Computed values

| crystal | symmetry | functional | mean electron effective mass [electron masses] |
|---|---|---|---|
| Tl3Y2SbSe6 | C2/m | r2SCAN+rVV10 | 0.23 |